First-principles data

| formula | symmetry | system | theory | remark | result |
|---|---|---|---|---|---|
| ZrSi2O6 | C222 | at 3 GPa | PBEsol | doubtful | hole mass (harmonic mean over directions) 1.797 m_e |
| P2Se3 | - | sheet, +2% uniaxial strain in its plane, at right angles to a shortest lattice vector | PBEsol | - | hole mass (harmonic mean over directions) 0.557 m_e; energy relative to the unstrained cell 2.264 meV/atom; uniaxial stress, positive in tension 0.791 N/m |
| TiSn2S6 | P-3m1 | -2.4% biaxial strain in the (0001) plane | LDA | doubtful: the gap is so narrow that the bands may be inverted | hole mass (harmonic mean over directions) 0.200 m_e |
| LiBGeO4 | I-4 | -1.2% biaxial strain in the (001) plane | PBEsol | doubtful | hole mass (harmonic mean over directions) 3.703 m_e |
| InAl3Sb4 | Amm2 | -1% uniaxial strain along [001] | GLLB-SC | - | hole mass (harmonic mean over directions) 0.168 m_e |
| SnGe3Si2N8 | Pm | +3% shear strain between [010] and [001] | PBE | - | hole mass (harmonic mean over directions) 1.541 m_e; energy relative to the unstrained cell 1.964 meV/atom; shear stress 1.597 GPa |
| SrPbF4 | P4/nmm | - | PBE+D3(BJ) | doubtful | hole mass (harmonic mean over directions) 3.972 m_e |
| FeSi-type OsSi | P213 | - | PBEsol | - | hole mass (harmonic mean over directions) 1.611 m_e; shear modulus (Hill average) 84.05 GPa; Young's modulus (Hill average) 225.1 GPa; elastic constant C11 275.4 GPa; elastic constant C12 212.7 GPa |
| LiSbSe2 | Cm | - | r²SCAN | doubtful: the gap is so narrow that the bands may be inverted | hole mass (harmonic mean over directions) 0.078 m_e |
| Zn5Se2Te3 | I-4m2 | - | mBJ | - | hole mass (harmonic mean over directions) 0.351 m_e |
| NaZnCO3F | P-6m2 | at 6 GPa | vdW-DF-cx | doubtful | hole mass (harmonic mean over directions) 2.496 m_e |
| GaBP2 | I212121 | - | WC | - | hole mass (harmonic mean over directions) 0.327 m_e |
| alpha-quartz SiO2 | P3221 | +1% uniaxial strain along [11-20] | PBE | doubtful | hole mass (harmonic mean over directions) 3.382 m_e |
| LaZrNO2 | Pmma | - | PBEsol | doubtful | hole mass (harmonic mean over directions) 0.609 m_e |
| TaVO5 | P2/m | - | r²SCAN | doubtful | hole mass (harmonic mean over directions) 1.748 m_e |
| MgZn3S2Se2 | P3m1 | - | WC | - | hole mass (harmonic mean over directions) 0.328 m_e |
| Hf2ZrTiO8 | C222 | +1.5% biaxial strain in the (001) plane | PBEsol | doubtful | hole mass (harmonic mean over directions) 1.998 m_e |
| ScInN2 | P3m1 | - | revPBE | doubtful | hole mass (harmonic mean over directions) 1.191 m_e |
| CuBiSCl2 | Cmcm | - | rev-vdW-DF2 | doubtful | hole mass (harmonic mean over directions) 1.171 m_e |
| MoS2 | - | sheet, +1.5% uniaxial strain along a shortest lattice vector | PBEsol | - | hole mass (harmonic mean over directions) 2.523 m_e; energy relative to the unstrained cell 2.647 meV/atom; uniaxial stress, positive in tension 1.936 N/m |
| InGaAl2S6 | P-3m1 | - | LDA | - | hole mass (harmonic mean over directions) 0.282 m_e |
| Y2O3 | R-3c | -0.8% biaxial strain in the (11-20) plane | PBE | doubtful | hole mass (harmonic mean over directions) 1.911 m_e |
| Si2GeO6 | C2 | +3% biaxial strain in the (001) plane, other dimensions held | PBE | doubtful | hole mass (harmonic mean over directions) 3.425 m_e |
| MgZn7O8 | Pm | - | PBEsol | - | hole mass (harmonic mean over directions) 0.507 m_e |
| LaLuO3 | R-3c | at 4 GPa | revPBE+D3(BJ) | - | hole mass (harmonic mean over directions) 0.939 m_e |
| ZrPtS2Se2 | - | atomically thin sheet, +0.75% uniaxial strain in its plane, at right angles to a shortest lattice vector | revPBE | - | hole mass (harmonic mean over directions) 0.363 m_e |
| K2PdC2 | P-3m1 | - | PBE | doubtful | hole mass (harmonic mean over directions) 0.750 m_e |
| In3GaSe4 | P3m1 | -1% uniaxial strain along [1-100] | PBE+D3(BJ) | - | hole mass (harmonic mean over directions) 0.138 m_e; energy relative to the unstrained cell 0.520 meV/atom; uniaxial stress, positive in tension -0.586 GPa |
| HfSnO4 | P4/mmm | - | r²SCAN | - | hole mass (harmonic mean over directions) 0.898 m_e |
| TiSiS4 | P2 | - | LDA+U | doubtful | hole mass (harmonic mean over directions) 1.010 m_e |
| BiFeO3 | R3m | - | PBEsol | doubtful | hole mass (harmonic mean over directions) 1.261 m_e |
| tetragonal KSbF6 | P42/mcm | - | WC | doubtful | hole mass (harmonic mean over directions) 7.001 m_e |